Simulation summary

Calculations on Rb3CsP2F10 [Pmm2] with PBEsol yield a Voigt–Reuss–Hill shear modulus of 7.34 GPa, a Hill Young's modulus E_H of 19.34 GPa, a VRH Poisson's ratio of 0.318, a longitudinal sound speed in the polycrystalline material of 2.833 km s⁻¹ and an aggregate shear-wave velocity V_S of 1.465 km s⁻¹.

With PET-OMat-S (machine-learned potential), we obtain for Ni2CoV2Si4 [P3m1] a Voigt–Reuss–Hill shear modulus of 48.64 GPa, a Hill Young's modulus E_H of 132.2 GPa, a c11 of 212.2 GPa, a c12 of 132.6 GPa, a c13 of 128.3 GPa and a c33 of 202.1 GPa.

With r2SCAN+D3(BJ), we obtain for InOBr [Pmmn] (lattice fixed to that of TlOBr) a Voigt–Reuss–Hill shear modulus of 16.57 GPa, a Hill Young's modulus E_H of 38.60 GPa and a VRH Poisson's ratio of 0.165.

With SevenNet-0 (machine-learned potential), we obtain for NdSCl [P4/nmm] a Voigt–Reuss–Hill shear modulus of 26.29 GPa, a Hill Young's modulus E_H of 70.24 GPa, a c11 of 94.88 GPa, a c12 of 51.05 GPa, a c13 of 54.00 GPa and a c33 of 149.8 GPa.

Calculations on Nb5Sb [Cmmm] with PET-OMat-S (machine-learned potential) yield a Voigt–Reuss–Hill shear modulus of 52.04 GPa, a Hill Young's modulus E_H of 141.1 GPa, a VRH Poisson's ratio of 0.356, a longitudinal sound speed in the polycrystalline material of 5.183 km s⁻¹, an aggregate shear-wave velocity V_S of 2.452 km s⁻¹ and a Debye temperature from elastic constants of 309.2 K.

Calculations on Ni2PdPt2Fe2 [C2/m] with PET-OMat-S (machine-learned potential) yield a Voigt–Reuss–Hill shear modulus of 96.80 GPa, a Hill Young's modulus E_H of 210.5 GPa, a VRH Poisson's ratio of 0.087, a longitudinal sound speed in the polycrystalline material of 3.988 km s⁻¹, an aggregate shear-wave velocity V_S of 2.681 km s⁻¹ and a Debye temperature from elastic constants of 372.8 K.

With PET-OMat-S (machine-learned potential), we obtain for AlCoFe [P3m1] a Voigt–Reuss–Hill shear modulus of 99.37 GPa, a Hill Young's modulus E_H of 250.6 GPa, a c11 of 339.0 GPa, a c12 of 109.2 GPa, a c13 of 83.30 GPa and a c33 of 343.7 GPa.

With SevenNet-l3i5 (machine-learned potential), we obtain for In4AuAg2 [C2/m] (lattice fixed to that of Pd2AuIn4) a Voigt–Reuss–Hill shear modulus of 7.23 GPa, a Hill Young's modulus E_H of 21.03 GPa, a VRH Poisson's ratio of 0.455, a longitudinal sound speed in the polycrystalline material of 3.085 km s⁻¹, an aggregate shear-wave velocity V_S of 0.886 km s⁻¹ and a Debye temperature from elastic constants of 106.6 K.

Calculations on Cu2YLaO4 [P-3m1] with r²SCAN yield a Voigt–Reuss–Hill shear modulus of 28.67 GPa, a Hill Young's modulus E_H of 79.51 GPa, a c11 of 167.2 GPa, a c12 of 70.80 GPa and a c13 of 88.55 GPa.

Calculations on Bi2CoO6 [P-31m] with PBEsol (remark: doubtful) yield a Voigt–Reuss–Hill shear modulus of 58.26 GPa, a Hill Young's modulus E_H of 152.0 GPa, a c11 of 227.2 GPa, a c12 of 125.0 GPa, a c13 of 90.53 GPa and a c33 of 147.3 GPa.

Calculations on Ag4AlGa3Se8 [C2] with SevenNet-l3i5 (machine-learned potential) yield a Voigt–Reuss–Hill shear modulus of 15.48 GPa, a Hill Young's modulus E_H of 42.09 GPa, a VRH Poisson's ratio of 0.359, a longitudinal sound speed in the polycrystalline material of 3.670 km s⁻¹, an aggregate shear-wave velocity V_S of 1.719 km s⁻¹ and a Debye temperature from elastic constants of 195.1 K.

With MACE-MPA-0 (machine-learned potential), we obtain for Ti6MoCu [Pmmm] a Voigt–Reuss–Hill shear modulus of 44.76 GPa, a Hill Young's modulus E_H of 119.4 GPa, a VRH Poisson's ratio of 0.334, a longitudinal sound speed in the polycrystalline material of 5.576 km s⁻¹, an aggregate shear-wave velocity V_S of 2.787 km s⁻¹ and a Debye temperature from elastic constants of 368.7 K.

Calculations on BiNiBaO6 [P312] with SevenNet-0 (machine-learned potential) yield a Voigt–Reuss–Hill shear modulus of 28.65 GPa, a Hill Young's modulus E_H of 76.70 GPa, a c11 of 137.7 GPa, a c12 of 79.27 GPa, a c13 of 53.42 GPa and a c33 of 92.42 GPa.

Calculations on Sc3YSb3Te [Immm] (ordered Immm structure with 50% unlike-atom pairs) with PET-OMat-S (machine-learned potential) yield a Voigt–Reuss–Hill shear modulus of 32.50 GPa, a Hill Young's modulus E_H of 82.87 GPa, a Γ-point frequency of the computational cell's topmost phonon branch of 201.8 cm^-1, an energy relative to the ordered Amm2 structure of 14.55 meV atom⁻¹, a VRH Poisson's ratio of 0.275 and a longitudinal sound speed in the polycrystalline material of 4.341 km s⁻¹.

With SevenNet-l3i5 (machine-learned potential), we obtain for WMoCo8Al2 [P3m1] a Voigt–Reuss–Hill shear modulus of 52.40 GPa, a Hill Young's modulus E_H of 144.7 GPa, a c11 of 314.5 GPa, a c12 of 146.6 GPa, a c13 of 142.7 GPa and a c33 of 326.8 GPa.

With EAM (force field), we obtain for AuTi2Zr2 [Cmmm] (remark: doubtful: it relaxed to a cell whose proportions differ from the given one's by over 8%) a Voigt–Reuss–Hill shear modulus of 25.87 GPa, a Hill Young's modulus E_H of 71.97 GPa, a VRH Poisson's ratio of 0.391, a longitudinal sound speed in the polycrystalline material of 4.290 km s⁻¹, an aggregate shear-wave velocity V_S of 1.816 km s⁻¹ and a Debye temperature from elastic constants of 224.8 K.

With MEAM (force field), we obtain for Ni7Fe6Mn [P4/mmm] a Voigt–Reuss–Hill shear modulus of 69.63 GPa, a Hill Young's modulus E_H of 184.6 GPa, a c11 of 325.5 GPa, a c12 of 87.87 GPa, a c13 of 113.0 GPa and a c33 of 311.8 GPa.

With MACE-MPA-0 (machine-learned potential), we obtain for ZnWV [P3m1] a Voigt–Reuss–Hill shear modulus of 64.73 GPa, a Hill Young's modulus E_H of 173.7 GPa, a c11 of 287.9 GPa, a c12 of 122.6 GPa, a c13 of 118.4 GPa and a c33 of 354.0 GPa.

Calculations on Mo5NbTi [Fmm2] with MACE-MPA-0 (machine-learned potential) yield a Voigt–Reuss–Hill shear modulus of 83.27 GPa, a Hill Young's modulus E_H of 225.0 GPa, a VRH Poisson's ratio of 0.351, a longitudinal sound speed in the polycrystalline material of 6.297 km s⁻¹, an aggregate shear-wave velocity V_S of 3.019 km s⁻¹ and a Debye temperature from elastic constants of 400.1 K.

With SevenNet-0 (machine-learned potential), we obtain for Cu2AuGeTe4 [P1] a Voigt–Reuss–Hill shear modulus of 6.73 GPa, a Hill Young's modulus E_H of 19.33 GPa, a Γ-point frequency of the computational cell's topmost phonon branch of 184.2 cm^-1, an energy relative to the ordered I-42m structure of 6.345 meV atom⁻¹, a VRH Poisson's ratio of 0.437 and a longitudinal sound speed in the polycrystalline material of 2.994 km s⁻¹.

Calculations on AgZr3Hf3Sb2 [P-62m] with PET-OMat-S (machine-learned potential) yield a Voigt–Reuss–Hill shear modulus of 43.42 GPa, a Hill Young's modulus E_H of 115.5 GPa, a c11 of 190.0 GPa, a c12 of 76.61 GPa, a c13 of 102.3 GPa and a c33 of 112.4 GPa.

With MACE-MPA-0 (machine-learned potential), we obtain for Sc3Sb2Bi [P63/mmc] a Voigt–Reuss–Hill shear modulus of 37.09 GPa, a Hill Young's modulus E_H of 93.21 GPa, a c11 of 102.2 GPa, a c12 of 37.47 GPa, a c13 of 48.96 GPa and a c33 of 99.18 GPa.

Calculations on Al4Ni2CoIr [Amm2] with PET-OMat-S (machine-learned potential) yield a Voigt–Reuss–Hill shear modulus of 79.64 GPa, a Hill Young's modulus E_H of 207.5 GPa, a VRH Poisson's ratio of 0.303, a longitudinal sound speed in the polycrystalline material of 5.944 km s⁻¹, an aggregate shear-wave velocity V_S of 3.162 km s⁻¹ and a Debye temperature from elastic constants of 454.3 K.

Calculations on C5H3Cl2HgI2P [C2/c] with MACE-MPA-0+D3(BJ) (machine-learned potential) yield a Voigt–Reuss–Hill shear modulus of 3.67 GPa, a Hill Young's modulus E_H of 9.71 GPa and a VRH Poisson's ratio of 0.325.